Simulation summary

With r2SCAN+rVV10//rev-vdW-DF2, we obtain for the reaction Ru(Me-amd)* + O* → Ru(CH3NC(CH3)NCH2)* + OH* on Ru(10-11) (Me-amd: N,N'-dimethylacetamidinate) (remark: this method puts whole depositions too far uphill) a reaction energy (each species adsorbed separately) of 0.27 eV.